Calculations on the cesium copper oxide CsCuO (space group Cmcm) (temperature: 900, bands: hse06, carriers: electrons, doping: 19) with AMSET without the carriers' screening of phonons (r2SCAN's bands fitted to HSE06's, with spin-orbit coupling) yield an AMSET-predicted Seebeck coefficient α at 900 K for 10¹⁹ cm⁻³ electron doping of -521 μV/K, a (S²σ)_max (n-type, T = 900 K, AMSET) of 4.1 μW/(cm K²), an n-type PF_max at 900 K (AMSET, best axis) of 6.8 μW/(cm K²), an n-type power factor anisotropy at 900 K (AMSET, best-axis peak over worst-axis value at the same doping) of 4.7 and a ZT at optimal n-type doping (T = 900 K, assumed κ_L) of 0.31.

With AMSET without the carriers' screening of phonons (r2SCAN's bands fitted to HSE06's, with spin-orbit coupling), we obtain for the thallium copper oxide TlCuO (space group I-4m2) (temperature: 900, bands: hse06, carriers: electrons, doping: 19) an AMSET-predicted Seebeck coefficient α at 900 K for 10¹⁹ cm⁻³ electron doping of -437 μV/K, a (S²σ)_max (n-type, T = 900 K, AMSET) of 8.8 μW/(cm K²), an n-type PF_max at 900 K (AMSET, best axis) of 20.6 μW/(cm K²), an n-type power factor anisotropy at 900 K (AMSET, best-axis peak over worst-axis value at the same doping) of 5.9 and a ZT at optimal n-type doping (T = 900 K, assumed κ_L) of 0.52.

With AMSET without the carriers' screening of phonons (r2SCAN's bands fitted to HSE06's, with spin-orbit coupling), we obtain for the barium copper oxide BaCu2O2 (space group I41/amd) (temperature: 900, bands: hse06, carriers: electrons, doping: 19) an AMSET-predicted Seebeck coefficient α at 900 K for 10¹⁹ cm⁻³ electron doping of -335 μV/K, a (S²σ)_max (n-type, T = 900 K, AMSET) of 3.1 μW/(cm K²), an n-type PF_max at 900 K (AMSET, best axis) of 3.9 μW/(cm K²), an n-type power factor anisotropy at 900 K (AMSET, best-axis peak over worst-axis value at the same doping) of 2.5 and a ZT at optimal n-type doping (T = 900 K, assumed κ_L) of 0.22.

Calculations on KBaYWO6 (space group F-43m) (temperature: 900, bands: hse06, carriers: electrons, doping: 19) with AMSET without the carriers' screening of phonons (r2SCAN's bands fitted to HSE06's, with spin-orbit coupling) yield an AMSET-predicted Seebeck coefficient α at 900 K for 10¹⁹ cm⁻³ electron doping of -539 μV/K, a (S²σ)_max (n-type, T = 900 K, AMSET) of 9.9 μW/(cm K²), an n-type PF_max at 900 K (AMSET, best axis) of 9.9 μW/(cm K²), an n-type power factor anisotropy at 900 K (AMSET, best-axis peak over worst-axis value at the same doping) of 1.0 and a ZT at optimal n-type doping (T = 900 K, assumed κ_L) of 0.65.

Calculations on cinnabar (HgS) (space group P3121) (temperature: 900, bands: hse06, carriers: electrons, doping: 19) with AMSET without the carriers' screening of phonons (r2SCAN's bands fitted to HSE06's, with spin-orbit coupling) yield an AMSET-predicted Seebeck coefficient α at 900 K for 10¹⁹ cm⁻³ electron doping of -369 μV/K, a (S²σ)_max (n-type, T = 900 K, AMSET) of 10.1 μW/(cm K²), an n-type PF_max at 900 K (AMSET, best axis) of 12.6 μW/(cm K²), an n-type power factor anisotropy at 900 K (AMSET, best-axis peak over worst-axis value at the same doping) of 1.4 and a ZT at optimal n-type doping (T = 900 K, assumed κ_L) of 0.46.

With AMSET without the carriers' screening of phonons (r2SCAN's bands fitted to HSE06's, with spin-orbit coupling), we obtain for MgCdTe4 (space group R-3) (temperature: 900, bands: hse06, carriers: electrons, doping: 19) an AMSET-predicted Seebeck coefficient α at 900 K for 10¹⁹ cm⁻³ electron doping of -479 μV/K, a (S²σ)_max (n-type, T = 900 K, AMSET) of 7.2 μW/(cm K²), an n-type PF_max at 900 K (AMSET, best axis) of 7.4 μW/(cm K²), an n-type power factor anisotropy at 900 K (AMSET, best-axis peak over worst-axis value at the same doping) of 1.1 and a ZT at optimal n-type doping (T = 900 K, assumed κ_L) of 0.58.

With AMSET without the carriers' screening of phonons (r2SCAN's bands fitted to HSE06's, with spin-orbit coupling), we obtain for trigonal trimagnesium diarsenide (temperature: 900, bands: hse06, carriers: electrons, doping: 19) an AMSET-predicted Seebeck coefficient α at 900 K for 10¹⁹ cm⁻³ electron doping of -460 μV/K, a (S²σ)_max (n-type, T = 900 K, AMSET) of 40.1 μW/(cm K²), an n-type PF_max at 900 K (AMSET, best axis) of 46.3 μW/(cm K²), an n-type power factor anisotropy at 900 K (AMSET, best-axis peak over worst-axis value at the same doping) of 1.7 and a ZT at optimal n-type doping (T = 900 K, assumed κ_L) of 1.54.

Calculations on LaAsS (space group Pnma) (temperature: 900, bands: hse06, carriers: electrons, doping: 19) with AMSET without the carriers' screening of phonons (r2SCAN's bands fitted to HSE06's, with spin-orbit coupling) yield an AMSET-predicted Seebeck coefficient α at 900 K for 10¹⁹ cm⁻³ electron doping of -387 μV/K, a (S²σ)_max (n-type, T = 900 K, AMSET) of 28.8 μW/(cm K²), an n-type PF_max at 900 K (AMSET, best axis) of 66.1 μW/(cm K²), an n-type power factor anisotropy at 900 K (AMSET, best-axis peak over worst-axis value at the same doping) of 15.4 and a ZT at optimal n-type doping (T = 900 K, assumed κ_L) of 1.30.

Calculations on Zn3TeSe2 (space group Cc) with AMSET without the carriers' screening of phonons (r2SCAN's bands fitted to HSE06's, with spin-orbit coupling) yield an AMSET-predicted Seebeck coefficient α at 900 K for 10¹⁹ cm⁻³ electron doping of -194 μV/K, an intrinsic electron–polar-phonon scattering rate at 900 K of 96.2 per ps and a relative contribution of polar optical phonons to electron scattering in the pure crystal at 900 K of 94 %.

Calculations on CuGa3As2Te2 (space group P-4m2) with AMSET without the carriers' screening of phonons (r2SCAN's bands fitted to HSE06's, with spin-orbit coupling) yield an AMSET-predicted Seebeck coefficient α at 900 K for 10¹⁹ cm⁻³ electron doping of -294 μV/K, an intrinsic electron–polar-phonon scattering rate at 900 K of 26.8 per ps and a relative contribution of polar optical phonons to electron scattering in the pure crystal at 900 K of 78 %.

Calculations on high-pressure δ-vanadia (temperature: 900, bands: hse06, carriers: electrons, doping: 19) with AMSET without the carriers' screening of phonons (r2SCAN's bands fitted to HSE06's, with spin-orbit coupling) yield an AMSET-predicted Seebeck coefficient α at 900 K for 10¹⁹ cm⁻³ electron doping of -529 μV/K, a (S²σ)_max (n-type, T = 900 K, AMSET) of 8.3 μW/(cm K²), an n-type PF_max at 900 K (AMSET, best axis) of 17.3 μW/(cm K²), an n-type power factor anisotropy at 900 K (AMSET, best-axis peak over worst-axis value at the same doping) of 10.8 and a ZT at optimal n-type doping (T = 900 K, assumed κ_L) of 0.55.

Calculations on MoSBr (space group F-43m) (temperature: 900, bands: hse06, carriers: electrons, doping: 19) with AMSET without the carriers' screening of phonons (r2SCAN's bands fitted to HSE06's, with spin-orbit coupling) yield an AMSET-predicted Seebeck coefficient α at 900 K for 10¹⁹ cm⁻³ electron doping of -485 μV/K, a (S²σ)_max (n-type, T = 900 K, AMSET) of 19.2 μW/(cm K²), an n-type PF_max at 900 K (AMSET, best axis) of 19.2 μW/(cm K²), an n-type power factor anisotropy at 900 K (AMSET, best-axis peak over worst-axis value at the same doping) of 1.0 and a ZT at optimal n-type doping (T = 900 K, assumed κ_L) of 1.21.

With AMSET without the carriers' screening of phonons (r2SCAN's bands fitted to HSE06's, with spin-orbit coupling), we obtain for the tungsten molybdenum oxide WMoO6 (space group Pc) (temperature: 900, bands: hse06, carriers: electrons, doping: 19) an AMSET-predicted Seebeck coefficient α at 900 K for 10¹⁹ cm⁻³ electron doping of -484 μV/K, a (S²σ)_max (n-type, T = 900 K, AMSET) of 9.1 μW/(cm K²), an n-type PF_max at 900 K (AMSET, best axis) of 11.1 μW/(cm K²), an n-type power factor anisotropy at 900 K (AMSET, best-axis peak over worst-axis value at the same doping) of 1.6 and a ZT at optimal n-type doping (T = 900 K, assumed κ_L) of 0.49.